Simulation summary

Crystal & System & Functional & Remark & out-of-plane IR intensity per cell [km/mol] \\
\hline
4H-SiC(0001) slab with one H adsorbed on every first-layer Si atom & band of the skeletal bend at N bonded to two C and Hf (mixed with the skeletal bend at Hf bonded to three N and Si; torsion of CH3 bonded to N; 2 modes per cell) at the reacting site after the step Si-H* + Hf(NMe2)4 → Si-Hf(NMe2)3* + HNMe2, 1.0 nm² cell & r²SCAN+rVV10 & not checked against measurements; the product may have lower forms; less sure, as it couples to atoms that were held & 0.0 \\
bare ruthenium (0001) substrate & band of the symmetric Ru-F stretch of F bonded to three Ru (2 modes per cell) at the reacting site after the step WF5* → WF4* + F* (earlier: WF6 dissociates at its bond to F), 1.0 nm² cell & rev-vdW-DF2 & not checked against measurements; the product may have lower forms & 8.4 \\
hydroxylated monoclinic HfO$_{2}$($\bar{1}$11) with terminal and bridging OH densities of 2.3 and 2.3 nm⁻² respectively & band of the O-H stretch of hydrogen-bonded OH bonded to two Hf (one mode per cell) at the reacting site after the step O-H* + SiH3(NSi2H6) → O-SiH3* + disilazane, 1.3 nm² cell & r²SCAN+rVV10 & not checked against measurements; the product may have lower forms & 28 \\
α-cristobalite SiO$_{2}$(101) surface with 4.9 single silanol groups per nm² & band of the bend of OH bonded to Si (the higher in wavenumber of 2 such; one mode per cell) at the reacting site after the step Hf-O-H* + InMe3 → Hf-O-InMe2* + CH4 (earlier: HfCl4 binds at O-H and loses Cl as HCl, then H2O replaces the grafted group's Cl with OH, releasing HCl (three times)), 1.6 nm² cell & rev-vdW-DF2 & not checked against measurements; the product may have lower forms & 85 \\
bare molybdenum (110) substrate & band of the symmetric Mo-C stretch of CH3 bonded to three Mo (one mode per cell) at the reacting site before the step Me* + H* → CH4 (earlier: CH4 dissociates at a bond to H), 1.1 nm² cell & r²SCAN+rVV10 & not checked against measurements & 0.1 \\
otherwise H-covered Si(001)-2×1 & band of the umbrella of GeH3 bonded to Ge (one mode per cell) at the reacting site after the step GeH4(g) → GeH3* + H* (at the two atoms of one dimer (bare Si and bare Ge)), 2.4 nm² cell & r²SCAN+rVV10 & not checked against measurements; the product may have lower forms & 110 \\
NH$_{2}$/NH-terminated β-Si$_{3}$N$_{4}$(0001) (6.0 NH$_{2}$ nm⁻², 6.0 NH nm⁻²) & band of the rock of NH2 bonded to Hf (one mode per cell) at the reacting site after the step N-HfCl(NH2)2* + NH3 → N-Hf(NH2)3* + HCl (earlier: HfCl4 binds at N-H and loses Cl as HCl, then NH3 replaces the grafted group's Cl with NH2, releasing HCl (twice)), 1.5 nm² cell & PBEsol & not checked against measurements; the product may have lower forms; less sure, as it couples to atoms that were held & 16 \\
bare iridium (111) substrate & band of the skeletal bend at C bonded to three C and Pt (mixed with the skeletal bend at Ir bonded to C and 9 Ir; skeletal bend at CH bonded to two C, Ir and Pt; the highest in wavenumber of 3 such; one mode per cell) at the reacting site after the step Pt(MeCp)Me3 → C9H15Pt* + H* (Pt(MeCp)Me3 dissociates at a C-H bond of the ring's methyl), 1.0 nm² cell & PBEsol & not checked against measurements; the product may have lower forms & 0.1 \\